First-principles data

* Cu2CdSnSe3S (Cm), Sn vacancy: r2SCAN with HSE06 band edges (remark: further charges may be stable) unpaired-spin count for q = +1 1, unpaired-spin count for q = 0 0.00, unpaired-spin count for q = -2 0.00
* alpha-Mg2V2O7, Mg-site Al, site 4e at 0.15 0.12 0.46: r2SCAN with HSE06 band edges (remark: further charges may be stable) unpaired-spin count for q = +1 0.00, unpaired-spin count for q = 0 1
* SrV2O6 (C2/m), O-site F, site 4i at 0.32 0 0.85: r2SCAN with HSE06 band edges (remark: The perfect crystal gains by a distortion that a defect or a carrier set off in another calculation, so it is probably unstable at 0 K, and these numbers are for the undistorted form) unpaired-spin count for q = +1 0.00, unpaired-spin count for q = 0 1
* chalcopyrite ZnSiSb2, Sb-on-Si antisite: r2SCAN+rVV10 with HSE06 band edges (remark: further charges may be stable) unpaired-spin count for q = +1 0.00, unpaired-spin count for q = 0 1
* Ba5Se4S (Immm), Se-site N, site 4j at 0.5 0 0.1: r2SCAN+rVV10 with HSE06 band edges unpaired-spin count for q = +1 2, unpaired-spin count for q = 0 1, unpaired-spin count for q = -1 0.00
* Ca2TiSnSi2O10 (P-1), Sn vacancy: r2SCAN with HSE06 band edges unpaired-spin count for q = +4 0.00, unpaired-spin count for q = +3 1, unpaired-spin count for q = +2 0.00, unpaired-spin count for q = +1 1, unpaired-spin count for q = 0 0.00, unpaired-spin count for q = -1 1
* monoclinic ZrO2 (P2_1/c), Zr-site Co: r2SCAN with HSE06 band edges unpaired-spin count for q = +2 1, unpaired-spin count for q = +1 2, unpaired-spin count for q = -1 4, unpaired-spin count for q = -2 3, unpaired-spin count for q = -3 2
* orthorhombic Zr2WO4(PO4)2, W vacancy: r2SCAN with HSE06 band edges unpaired-spin count for q = -4 0.00